crystal; case; functional; remark; result
amorphous HfO2 with 6.7 OH per nm², carrying the product of O-H* + MoOF4 → O-MoOF3* + HF; reaction MoOF3* + H2 → MoHOF2* + HF, surface cell area 1.19 nm², p = 10 Pa; transition-state theory on optB88-vdW//r²SCAN+rVV10; "not checked against measurements; an unconfirmed saddle; one patch of a glass that a learned potential made; the precursor's own reaction is doubtful; with estimated vibrations"; "log10 of the net rate per site in s⁻¹ at 150 °C, for this reaction in the absence of competing ones -12.6; log10 of the net rate per site in s⁻¹ at 250 °C, for this reaction in the absence of competing ones -9.1; log10 of the net rate per site in s⁻¹ at 350 °C, for this reaction in the absence of competing ones -6.8; log10 of the net rate per site in s⁻¹ at 450 °C, for this reaction in the absence of competing ones -5.2"
clean Ru(0001) surface; "HfCl4 adsorbed on a full inhibitor layer of 1,3-diisopropylimidazol-2-ylidene (bound by IiPr → C9H15N2* + ½ H2; 1.9 per nm²), lateral cell area: 1.57 nm²"; rev-vdW-DF2//r²SCAN+rVV10; not checked against measurements; E_ads of the molecule (negative = bound) -0.42 eV
clean W(110) surface; "reaction WOCl4 → WOCl3* + Cl* at a full inhibitor layer of aniline (bound by aniline → C6H6N* + ½ H2; 2.7 per nm²), less one molecule per cell,, surface cell area 1.48 nm², p = 10 Pa"; transition-state theory on rev-vdW-DF2//r²SCAN+rVV10; "not checked against measurements; an unconfirmed saddle; the product can fall back, so it assumes a further step that takes 1 s; with estimated vibrations"; "log10 of the net rate per site in s⁻¹ at 250 °C, for this reaction in the absence of competing ones 1.3; log10 of the net rate per site in s⁻¹ at 400 °C, for this reaction in the absence of competing ones 1.0; log10 of the net rate per site in s⁻¹ at 550 °C, for this reaction in the absence of competing ones 0.9"
clean Cu(111) surface; "reaction HfCl4 → HfCl3* + Cl* at a full inhibitor layer of benzoic acid (bound by PhCOOH → C7H5O2* + ½ H2; 5.4 per nm²), lateral cell area: 1.48 nm²"; optB88-vdW//r²SCAN+rVV10; "not checked against measurements; includes a rearrangement of the surface; the inhibitors move aside, over an unknown barrier"; energy change of reaction from isolated reactants to adsorbed products -0.12 eV
clean (100)-oriented TiN surface; "MoO2Cl2 adsorbed on a full inhibitor layer of octylphosphonic acid (bound by OctPO3H2 → PC8H18O3* + ½ H2; 5.0 per nm²), less one molecule per cell,, surface cell area 1.78 nm², p = 10 Pa"; transition-state theory on optB88-vdW//r²SCAN+rVV10; "not checked against measurements; its electronic state is in doubt; with estimated vibrations"; common logarithm of the fraction of sites occupied by the intact molecule at equilibrium at 400 °C, disregarding reactions -5.8
amorphous SiO2 with 4.1 OH per nm²; "reaction [C2H3O2]* + CoCp(CO)2 → [C2H3O2]Co(C5H5)(CO)* + CO (CoCp(CO)2 = dicarbonyl(cyclopentadienyl)cobalt) at a full inhibitor layer of acetic acid (bound by AcOH + OH* → C2H3O2* + H2O; 3.4 per nm²), less one molecule per cell,, 1.45 nm² cell, gas at 10 Pa"; transition-state theory on r²SCAN+rVV10; "not checked against measurements; an unconfirmed saddle; one patch of a glass that a learned potential made; the slab has a lower form; with estimated vibrations"; "Arrhenius Ea of the reaction from the adsorbed state at 250 °C 1.84 eV; log10 of the first-order pre-exponential factor for reaction of the adsorbed species in s⁻¹ at 250 °C 12.8; log10 of the first-order rate constant for reaction of the adsorbed species, in s⁻¹, at 250 °C -4.9; log10(k_−1/s⁻¹) for the reverse step at 250 °C 10.2; log10 of the probability of reaction per gas-surface collision at 250 °C -16.6"